Simulation summary

* Ti$_5$CrSe$_6$ (P$\bar{3}$1m): MACE-MPA-0 (machine-learned potential) (remark: doubtful: the cell and its end members may not have kept one structure) mixing energy relative to TiSe and CrSe in the P63/mmc structure 15.55 meV atom⁻¹